First-principles data

r2SCAN gives Y2Au3ZnAl4 intermetallic (P-4m2) a closest Au–Al contact distance of 2.46 angstrom, a closest Zn–Al contact distance of 2.56 angstrom and a closest Y–Al contact distance of 3.23 angstrom.
r2SCAN+U gives the lithium tungsten oxide Li5WO5 (C2/m) a closest Li–O contact distance of 1.90 angstrom and a closest W–O contact distance of 1.91 angstrom.
r2SCAN predicts that the rubidium barium plutonium oxide Rb2BaPuO5 (Immm) has a closest Pu–O contact distance of 2.02 angstrom, a closest Rb–O contact distance of 2.83 angstrom and a closest Ba–O contact distance of 2.99 angstrom.
r2SCAN predicts that the strontium platinum arsenide SrPt5As2 (Immm) has a closest Pt–As contact distance of 2.39 angstrom and a closest Sr–As contact distance of 3.21 angstrom.
r2SCAN gives the nickel rhodium platinum germanide NiRhPtGe (Fmmm) a closest Ni–Ge contact distance of 2.43 angstrom, a closest Rh–Ge contact distance of 2.50 angstrom and a closest Ni–Pt contact distance of 2.64 angstrom.
r2SCAN predicts that Ce4ThN5H4 (I-4) has a closest Ce–N contact distance of 2.32 angstrom, a closest Ce–H contact distance of 2.34 angstrom and a closest Th–H contact distance of 2.37 angstrom.
r2SCAN+rVV10 predicts that Sb5Se (Imm2) has a closest Sb–Se contact distance of 2.60 angstrom and a minimum Sb–Sb interatomic distance of 2.91 angstrom.
r2SCAN gives Au4In intermetallic (C2/m) a minimum Au–Au interatomic distance of 2.92 angstrom and a closest Au–In contact distance of 2.92 angstrom.
r2SCAN+rVV10 predicts that the thallium neptunium tin chloride TlNpSn2Cl8 (P-1) has a closest Sn–Cl contact distance of 2.53 angstrom, a closest Np–Cl contact distance of 2.73 angstrom and a closest Tl–Cl contact distance of 3.12 angstrom.
r2SCAN gives Fe2Co13 intermetallic (P-1) a minimum Co–Co interatomic distance of 2.45 angstrom and a closest Fe–Co contact distance of 2.47 angstrom.
r2SCAN+rVV10 predicts that the lithium copper uranium telluride LiCuUTe3 (P2_1/m) has a minimum Cu–Cu interatomic distance of 2.58 angstrom, a closest Cu–Te contact distance of 2.62 angstrom, a closest Li–Te contact distance of 2.87 angstrom and a closest U–Te contact distance of 3.05 angstrom.
r2SCAN+rVV10 predicts that C32H40N2O4 (P1) has a closest H–O contact distance of 0.97 angstrom, a closest H–N contact distance of 1.02 angstrom, a closest C–H contact distance of 1.08 angstrom, a closest C–O contact distance of 1.23 angstrom, a closest C–N contact distance of 1.34 angstrom and a minimum C–C interatomic distance of 1.37 angstrom.
r2SCAN gives cuprite-type argentous oxide a closest Ag–O contact distance of 2.06 angstrom.
r2SCAN gives Sr4ZnSn8 intermetallic (Pmm2) a closest Zn–Sn contact distance of 2.65 angstrom, a minimum Sn–Sn interatomic distance of 2.82 angstrom, a closest Sr–Sn contact distance of 3.42 angstrom and a closest Sr–Zn contact distance of 3.43 angstrom.
r2SCAN gives NiPd2Cu intermetallic (P4/mmm) a closest Ni–Pd contact distance of 2.60 angstrom and a closest Pd–Cu contact distance of 2.60 angstrom.
r2SCAN gives Fe2CoAl intermetallic (P4mm) a closest Fe–Co contact distance of 2.45 angstrom, a minimum Fe–Fe interatomic distance of 2.47 angstrom and a closest Co–Al contact distance of 2.50 angstrom.